Computed values

1. Al2CO in R3m: HSEsol calculated bandgap 0.29 eV
2. CaZnBr4, nanosheet: MS2 electron affinity (EA) 3.64 eV